Computed values

* amorphous SiO₂ surface with 4.1 OH groups per nm², band of the antisymmetric C-H stretch of CH3 bonded to O (the higher in wavenumber of 2 such; 3 modes per cell) at the reacting site after the step O-H* + O-Hf(OMe)3* → (O)2Hf(OMe)2* + MeOH (earlier: Hf(OMe)4 monomer binds at O-H and loses OMe as MeOH), A_cell = 1.5 nm²: DFT (PBEsol) (remark: not checked against measurements; one small patch, and a learned potential made the glass; the product may have lower forms) out-of-plane IR intensity per cell 9.2 km/mol